Computed values

At the r2SCAN meta-GGA level, Mg<sub>3</sub>TaIr<sub>4</sub> in P4/mmm, no. 123 shows a DOS near E<sub>F</sub> (about ±0.4 eV) of 0.236 states/eV per atom.